First-principles data

LDA predicts that a bilayer of GaSe-type GaInS2 (S-In-Ga-S from the bottom) on ZrS2 midway between AbC AbbA and AbC BccB stacking (stacking listed bottom to top, anions in uppercase, layers strained to a common in-plane lattice constant) (remark: not checked against measurements) has an energy relative to AbC AbbA stacking of 22.71 meV per unit cell, a vertical distance between the nearest atomic planes of adjacent layers of 2.956 Å and a potential step (top vacuum minus bottom vacuum) of 448.7 mV.